crystal  system  method  remark  result
gaseous Ta(OH)  name: hydroxotantalum  ωB97X-D3(BJ)  -  Ta–O distance 1.826 Å
gaseous TaOF2⁺  singlet, cation of: difluorooxotantalum  ωB97X-D3(BJ)  -  Ta–O distance 1.670 Å; center–ligand internuclear distance R(Ta–F) 1.822 Å; F–Ta–F angle 110 °; F-Ta-O bond angle 106 °
gaseous Ta(OH)3  name: trihydroxotantalum  ωB97X-D3(BJ)  -  center–ligand internuclear distance R(Ta–O) 1.865 Å; O–Ta–O angle 120 °
gaseous TaOF3  -  PBE0-D3(BJ)  -  Ta-O bond length (central atom to ligand) 1.701 Å; Ta-F bond length (central atom to ligand) 1.859 Å; IAO charge on the central Ta 2.04 e; net Bader charge on the Ta center 2.97 e
gaseous Ta(OH)2⁺  triplet, cation of: dihydroxotantalum  ωB97X-D3(BJ)  a ground state's spin is unsure  center–ligand internuclear distance R(Ta–O) 1.827 Å; O–Ta–O angle 136 °
intermediate state in Ta-O bond cleavage by HCl(aq) in Ta2O5 modeled as the cluster TaO(OH)2-OTaO(OH)2  3 further explicit waters, etchant at 1 mol/L, its parts already together, a path on which the metal first binds the new group; at this point: with the bond whole and a new group other than water on the metal  B3LYP-D4/C-PCM  -  internuclear distance of the scissile Ta–O bond to the leaving group 2.131 Å; internuclear separation R(Ta–Cl) of the new bond 2.495 Å; angle θ between the newly formed bond and the bond to the leaving group (LG) 80 °
exchange reaction Ta(CH3O)5(g) + BH3(g) → TaH(CH3O)4(g) + BH2OCH3(g)  -  ωB97X-D3(BJ)  -  R_Ta–O (reacting bond in reactant 1) 1.92 Å; MBO(Ta–O) for the reacting bond in the first reactant 1.05; Hirshfeld partial charge on the Ta atom of the first reactant 0.87 e; bond distance d(B–H) (reactant 2, reacting bond) 1.20 Å; Mayer bond order of the second reactant's reacting boron–hydrogen bond 0.98; Hirshfeld (stockholder) charge of boron in the second reactant 0.18 e